Calculated properties

* HfRh4Zn2Ge [P4/mmm]: DFT (r2SCAN) density of states at the Fermi level 0.20 per eV per atom
* LaRh2GeBi [P4/nmm]: DFT (r2SCAN) real part ε1 of the complex permittivity for 633 nm light 1.1, ε2 at 633 nm 12